Task: estimate the LAK result for tetragonal PtS.
Answer: calculated E_g (direct) 0.914 eV
In experiments on it, the optical gap is 0.8 eV (tetragonal, B17, polycrystal).

Q: What does r2SCAN give for CaZrCl6 [Fm-3m]?
A: The ΔH_f is -2.28 eV/atom.